Simulation summary

## ClGaSe [P3m1, trigonal]
r2SCAN results
magnetization M: 0.0 Bohr magnetons per atom

## Sb2O3 [Ama2]
r2SCAN results
magnetization M: 0.0 Bohr magnetons per atom